Calculated properties

Crystal; Space group; Functional; Result
Ca₃La₂Pd₄; P2₁/c; r²SCAN; "mean Bader charge (Ca) 1.29 e; mean Bader charge (La) 1.37 e; mean Bader charge (Pd) -1.65 e"
Mn₂RhN; R3m; r²SCAN; "mean Bader charge (Mn) 1.09 e; mean Bader charge (Rh) -0.65 e; mean Bader charge (N) -1.52 e"